We ran transition-state theory on r²SCAN+rVV10 on the reaction Ru(acac)2(CO)2 → Ru(acac)(CO)2* + acac* (Ru(acac)2(CO)2 = bis(acetylacetonato)dicarbonylruthenium) at a full inhibitor layer of aniline (bound by aniline → C6H6N* + ½ H2; 5.4 per nm²), less one molecule per cell, on bare Cu(111) (1.48 nm² cell, gas at 10 Pa) (remark: not checked against measurements; a higher saddle may lie on the way; a product has no bond to the surface, and might desorb; a surface atom is drawn up, over an unknown barrier; an unconfirmed saddle; the inhibitors move aside, over an unknown barrier; the product can fall back, so it assumes a further step that takes 1 s; with estimated vibrations) and found that its log10 of the site-normalised net rate (s⁻¹) at 150 °C, parallel reactions not considered is -33.7, its log10 of the site-normalised net rate (s⁻¹) at 250 °C, parallel reactions not considered is -30.0 and its log10 of the site-normalised net rate (s⁻¹) at 350 °C, parallel reactions not considered is -27.4.
When RuO4 adsorbed on (2×1) oxygen-covered W(110) surface (½ ML in threefold sites) (10 Pa gas pressure, 1.13 nm² cell) is calculated with transition-state theory on rev-vdW-DF2//r²SCAN+rVV10 (remark: not checked against measurements; a bond of the adsorbed molecule is much longer than in the gas; includes a rearrangement of the surface), the log10 of the equilibrium fractional coverage by the intact molecule at 250 °C, ignoring reactions is 0.0.
We ran transition-state theory on optB88-vdW//r²SCAN+rVV10 on the reaction [C2H5S2]* + Ru(tmm)(CO)3 → [C2H5S2]Ru(tmm)(CO)2* + CO (Ru(tmm)(CO)3 = tricarbonyl(trimethylenemethane)ruthenium) at a full inhibitor layer of 1,2-ethanedithiol (bound by ethanedithiol → C2H5S2* + ½ H2; 3.4 per nm²), less one molecule per cell, on clean TiN (100) facet (10 Pa gas pressure, 1.78 nm² cell) (remark: not checked against measurements; a higher saddle may lie on the way; an unconfirmed saddle; other bonds change too; the reference layer relaxed to a lower form; with estimated vibrations) and found that its lg(k_rev/s⁻¹), T = 250 °C is 3.6.
When bis(ethylcyclopentadienyl)ruthenium adsorbed on a full inhibitor layer of (dimethylamino)dimethyl(3,3,3-trifluoropropyl)silane (bound by SiMe2(C2H4CF3)(NMe2) + H* → SiC5H10F3* + C2H7N; 2.1 per nm²) on a-SiO2 slab with 4.1 surface OH per nm² (10 Pa gas pressure, 1.45 nm² cell) is calculated with transition-state theory on ωB97M-V//r²SCAN+rVV10 (remark: not checked against measurements; one patch of a glass that a learned potential made; the slab has a lower form; with estimated vibrations), the log10 of the equilibrium fractional coverage by the intact molecule at 250 °C, ignoring reactions is -6.2.
When the reaction Ru(tmm)(CO)3 → Ru(tmm)(CO)2* + CO (Ru(tmm)(CO)3 = tricarbonyl(trimethylenemethane)ruthenium) on clean a-HfO2 surface (1.19 nm² surface unit cell) is calculated with rev-vdW-DF2//r²SCAN+rVV10 (remark: r2SCAN+rVV10 missed its lab check on barriers; one patch of a glass that a learned potential made), the ETS − E(separated reactants) is 0.43 eV.
When the reaction [C6H5S]* + HfCp(NMe2)3 → NMe2* + [C6H5S]Hf(C5H5)(NMe2)2* (HfCp(NMe2)3 = (cyclopentadienyl)tris(dimethylamido)hafnium) at a full inhibitor layer of benzenethiol (bound by PhSH → C6H5S* + ½ H2; 1.9 per nm²) on clean ruthenium (0001) surface (1.57 nm² surface unit cell) is calculated with optB88-vdW//r²SCAN+rVV10 (remark: not checked against measurements; an unconfirmed saddle), the ETS − E(separated reactants) is 1.21 eV and the Ea from the adsorbed state is 2.23 eV.